Computed values

| formula | case | method | remark | length of the new Si-Cl bond in the product [Å] |
|---|---|---|---|---|
| Cl-terminated Si0.5Ge0.5(100)-(2×1) surface with one Cl per dimer atom | etch step Cl(g) → Cl (on its neighbour Si), with the surface's Ge-Si parted (the first reaction of Cl• near the Ge-Si dimer bond of (*Si)2(*SiCl)GeCl), near the site: one Si atom starts bonded to Cl at 2.04, Ge at 2.38, Ge at 2.39, Ge at 2.46 Å, 1.22 nm² cell | r²SCAN+rVV10 | a structure isn't fully relaxed; its electronic state is in doubt; one random arrangement of the alloy | 2.09 |